Calculated properties

According to LDA, vanadium substituting for calcium in Ca2SnO4 in Pbam (substitution level 1/8) has a total spin moment per cell of 2.938 μ_B and a largest local magnetic moment (spin contribution) of 2.759 μ_B.
At the DD-RSH-CAM level, manganese substituting for lithium in antifluorite Li2O (substitution level 1/32) (remark: doubtful) shows a total spin moment per cell of 6 μ_B.
At the r2SCAN+SOC level, niobium substituting for germanium in Mg2GeO4 in Imma (substitution level 1/4) shows a total spin moment per cell of 0.994 μ_B, a largest local magnetic moment (spin contribution) of 0.747 μ_B and a largest magnitude of the atomic orbital moment μL of 0.020 μ_B.
At the TM level, neutral hydrogen at an interstitial site in UCu2P2O10 in C2/m (30-atom host supercell) (remark: doubtful) shows a total spin moment per cell of 0.177 μ_B and a largest local magnetic moment (spin contribution) of 0.591 μ_B.